First-principles data

[PBEsol on HSE06 geometries] SiO2/4H-SiC (polar faces), Si dangling bond (backed by three C) with P in place of the Si (charge 0; 0.6 Å into the 4H-SiC from the interface at the Si face (0001) of 4H-SiC; nearest its centre are P at 0.0 Å, C at 1.9 Å and C at 1.9 Å) in a stack (remark: atoms' shifts narrowly missed their lab check; one small model of the interface): initial-state C 1s core-electron binding energy shift (ΔCEBE) induced by the defect on one atom lying 1.9 Å from its centre, the 3rd of 3 classes at that radius from highest to lowest value = 0.38 eV, defect-induced C 1s core-level binding energy shift (initial-state approximation, single atom at 1.9 Å from the defect centre, 2nd highest in value of 3 groups there) = 0.47 eV, initial-state contribution to the defect-induced C 1s binding-energy shift ΔEB of an individual atom 1.9 Å from the defect center (algebraically largest of 3 distinct shifts at that distance) = 0.53 eV, initial-state ΔBE(Si 2p) due to the defect (avg. of 2 atoms, lower ΔBE of 2 site types 3.0 Å from defect center) = 0.01 eV, defect-induced Si 2p BE shift without final-state effects (one atom 3.0 Å from the defect center, higher signed value of the 2 site types there) = 0.07 eV, defect-induced initial-state Si 2p core-level shift for one atom 3.1 Å from the defect center = 0.07 eV